First-principles data

r2SCAN run on MoAsP (C2/m) finished: formation energy from the elements = -0.35 eV/atom
PBEsol run on Sr3SSe2 (P-3m1) finished: incompressibility = 48 GPa
PET-MAD-S 1.6 (machine-learned potential) run on ordered ZnGe₀.₅Si₀.₅N₂ (I4̄) finished: formation energy from the elements = -0.68 eV/atom
r2SCAN run on Li2ScGaS4 (I-4) finished: frequency of the lowest Γ-point optical mode (negative values denote imaginary frequencies) = 114.8 1/cm, ⟨ε_∞⟩ = 4.478, long-wavelength refractive index n_∞ averaged over polarisation directions = 2.116, birefringence (n_e − n_o) = 0.066